- monoclinic In2 Ni2 Sr1 (#12): r2SCAN+rVV10 formation enthalpy -0.28 eV per atom
- orthorhombic Ca1 Pd1 Sn2 (#63): PET-MAD-S 1.6 (machine-learned potential) formation enthalpy -0.68 eV per atom
- triclinic Cu12 Ir1 Ni1 (#2): GGA-PBEsol formation enthalpy 0.03 eV per atom
- monoclinic Ba2 O2 S2 Si1 (#11): MACE-MPA-0+D3(BJ) (machine-learned potential) formation enthalpy -2.45 eV per atom
- cubic Co8 Mn4 Pb1 Sb3 (#221): SevenNet-0 (machine-learned potential) formation enthalpy -0.03 eV per atom
- Ni4Co2AuIn3 (Pm): HSE (remark: doubtful) formation enthalpy -0.07 eV per atom
- hexagonal As2 Co1 Mo1 (#194): r²SCAN formation enthalpy -0.27 eV per atom
- trigonal Hf1 P2 Sb2 Zr3 (#156): GGA-PBEsol formation enthalpy -1.19 eV per atom
- hexagonal Mn1 Se1 (#186): SCAN+rVV10 (remark: not the ground state; doubtful: it includes the strain energy of another functional's geometry) formation enthalpy -0.76 eV per atom; vs expt.: Mn1 Se1 (Fm-3m): formation enthalpy -172 kJ/mol, or -0.889 eV/atom
- orthorhombic ordered TiI2.5Br0.5 (#38): LDA (remark: doubtful: it includes the strain energy of another functional's geometry) formation enthalpy -1.26 eV per atom
- orthorhombic Se1 Zr1 (#63): mBEEF formation enthalpy -1.31 eV per atom
- half-Heusler ScNiSb (F-43m): PET-OMat-S (machine-learned potential) formation enthalpy -0.88 eV per atom